A (010) film of Ti4In (about 8 Å thick ({001} on the underlying tetragonal axes)) was studied in WC (remark: doubtful: the cells may be in different spin or electronic states, so their differences needn't come from the stated change), where its density of states within about 0.2 eV of the Fermi energy equals 1.788 states/eV per atom.
As substituting for Se in SbSeCl (P63mc) (1 in 18) was studied in r²SCAN+D4 (remark: doubtful: the moment doesn't fit the electron count, so bands are partly filled on this k-mesh), where its net μ_spin per cell equals 0.750 μB and its highest spin moment of any atom equals 0.128 μB.
Within DFT-LDA, a sheet of GeO (Imm2) (1 layer) is found to have a calculated bandgap of 2.81 eV.
AlGa2RuSc3Zn2 (Amm2, No. 38) was studied in DFT-LDA (remark: doubtful: it includes the strain energy of another functional's geometry), where its ΔEf equals -0.51 eV/atom.
The Pd_Ni defect (next to 12 Ni) in CrNi7 (Fm-3m, No. 225) (1 of 28 replaced) was studied in r²SCAN+rVV10, where its density of states within about 0.4 eV of the Fermi energy equals 1.204 states/eV per atom, its spin polarisation in the vicinity of the Fermi level equals -24.90 %, its net μ_spin per cell equals 28.13 μB and its highest spin moment of any atom equals 2.769 μB.
The (110) surface of CrZn4 (I4/m) (12.6 Å film) was studied in vdW-DF, where its workfunction equals 3.31 eV.
Within r²SCAN-L, BCoNi (Fdd2, No. 43) is found to have a density of states within about 0.4 eV of the Fermi energy of 0.854 states/eV per atom.
Within SOGGA, Ca3Ni8Pt (R-3m, No. 166) is found to have a density of states within about 0.4 eV of the Fermi energy of 1.108 states/eV per atom, a spin polarisation in the vicinity of the Fermi level of -28.83 % and a highest spin moment of any atom of 0.390 μB.
Mn2O6Ti(10-10) (P-31m, No. 162) (8.3 Å thin film) was studied in DFT (PBEsol) (remark: not the ground state), where its γ_surf equals 1.85 J/m2.
Within r2SCAN meta-GGA, the neutral V_Te defect (next to 3 Mo) in Mo3S2Te6W (Imm2, No. 44) (supercell of 24 atoms) (remark: doubtful: the moment doesn't fit the electron count, so bands are partly filled on this k-mesh) is found to have a net μ_spin per cell of 2.125 μB and a highest spin moment of any atom of 0.675 μB.
Within HISS, the neutral V_Fe defect in Fe2Ge7Y3 (P2/m, No. 10) (supercell of 24 atoms) is found to have a density of states within about 0.4 eV of the Fermi energy of 0.375 states/eV per atom.
Cd3SeTe4Zn2(1 0 0) (I-4m2, No. 119) (4.4 Å thin film) was studied in r2SCAN meta-GGA, where its electron affinity χ equals 3.50 eV.
A slab cut parallel to the (001) plane of AsTi2 (thickness of about 14 Å, with substitution of the outermost Ti by V) was studied in TM, where its density of states within about 0.2 eV of the Fermi energy equals 0.776 states/eV per atom.
NiRu5(10-10) (R32, No. 155) (6.6 Å thin film) was studied in HSE06 hybrid DFT, where its density of states within about 0.2 eV of the Fermi energy equals 0.800 states/eV per atom.
Within SCAN, Ir2PbGe (Pmc21) (remark: doubtful: it includes the strain energy of another functional's geometry) is found to have an excess enthalpy over a mechanical mixture of Pnma IrGe and Pnma IrPb of 156.7 meV per atom.
GaRuU (P-62m, No. 189) was studied in r2SCAN meta-GGA, where its net magnetic moment μ equals 0.68 Bohr magnetons per atom.